First-principles data

Nb2PtAl3 in P3m1 was studied in PBEsol+DMFT, where its long-time d-shell moment in the paramagnet (maximum over sites) equals 0.124 μ_B, its maximum instantaneous local moment of a d shell equals 1.735 μ_B and its effective mass enhancement equals 1.084.
Within PBEsol+DMFT, MnFe2Si in Fm-3m (+1.6% biaxial strain in the (110) plane, other dimensions held) is found to have a long-time d-shell moment in the paramagnet (maximum over sites) of 2.727 μ_B and a maximum instantaneous local moment of a d shell of 3.060 μ_B.
Cs2NaRhF6 in Fm-3m (+1.5% biaxial strain in the (001) plane) was studied in PBEsol+DMFT, where its long-time d-shell moment in the paramagnet (maximum over sites) equals 0.022 μ_B and its maximum instantaneous local moment of a d shell equals 0.789 μ_B.
BaCu3O4 in Cmmm (+1% biaxial strain in the (010) plane) was studied in PBEsol+DMFT, where its long-time d-shell moment in the paramagnet (maximum over sites) equals 0.457 μ_B, its maximum instantaneous local moment of a d shell equals 0.911 μ_B and its effective mass enhancement equals 3.133.
Within PBEsol+DMFT, TiGaSb in P4/nmm is found to have a long-time d-shell moment in the paramagnet (maximum over sites) of 0.251 μ_B, a maximum instantaneous local moment of a d shell of 1.664 μ_B and an effective mass enhancement of 1.199.
Within PBEsol+DMFT, BaRu2S4O2 in C2 (on the lattice of CaRu2S4O2) is found to have a long-time d-shell moment in the paramagnet (maximum over sites) of 0.133 μ_B, a maximum instantaneous local moment of a d shell of 1.580 μ_B and an effective mass enhancement of 1.121.
Within PBEsol+DMFT, LuTiAl6 in P4/mmm is found to have a long-time d-shell moment in the paramagnet (maximum over sites) of 0.159 μ_B, a maximum instantaneous local moment of a d shell of 1.653 μ_B and an effective mass enhancement of 1.079.
Ba2SrRuO6 in I4/m (-1% biaxial strain in the (001) plane) was studied in PBEsol+DMFT (remark: not the ground state), where its long-time d-shell moment in the paramagnet (maximum over sites) equals 1.433 μ_B, its maximum instantaneous local moment of a d shell equals 2.091 μ_B and its effective mass enhancement equals 2.273.
Within PBEsol+DMFT, Y3Ru2Ni in P4/mmm is found to have a long-time d-shell moment in the paramagnet (maximum over sites) of 0.046 μ_B, a maximum instantaneous local moment of a d shell of 1.440 μ_B and an effective mass enhancement of 1.121.
RhPt3 in Pmmm was studied in PBEsol+DMFT, where its long-time d-shell moment in the paramagnet (maximum over sites) equals 0.258 μ_B, its maximum instantaneous local moment of a d shell equals 1.310 μ_B and its effective mass enhancement equals 1.108.
3R-molybdenum(IV) selenide (+1.5% uniaxial strain along [11-20], other dimensions held) was studied in PBEsol+DMFT, where its long-time d-shell moment in the paramagnet (maximum over sites) equals 0.000 μ_B and its maximum instantaneous local moment of a d shell equals 1.759 μ_B.
Co2Fe in C2/c (-1.2% uniaxial strain along [010]) was studied in PBEsol+DMFT, where its long-time d-shell moment in the paramagnet (maximum over sites) equals 1.271 μ_B, its maximum instantaneous local moment of a d shell equals 2.183 μ_B and its effective mass enhancement equals 2.174.
VWSe2Te2 in P-6m2 was studied in PBEsol+DMFT, where its long-time d-shell moment in the paramagnet (maximum over sites) equals 0.783 μ_B, its maximum instantaneous local moment of a d shell equals 2.014 μ_B and its effective mass enhancement equals 1.686.
VZr2Se5S in Cm was studied in PBEsol+DMFT, where its long-time d-shell moment in the paramagnet (maximum over sites) equals 1.240 μ_B, its maximum instantaneous local moment of a d shell equals 2.044 μ_B and its effective mass enhancement equals 2.059.
CaCo2GeP in I4mm was studied in PBEsol+DMFT, where its long-time d-shell moment in the paramagnet (maximum over sites) equals 0.198 μ_B, its maximum instantaneous local moment of a d shell equals 1.378 μ_B and its effective mass enhancement equals 1.352.
ZrRu2Si in Fm-3m (at 6 GPa) was studied in PBEsol+DMFT, where its long-time d-shell moment in the paramagnet (maximum over sites) equals 0.000 μ_B and its maximum instantaneous local moment of a d shell equals 1.431 μ_B.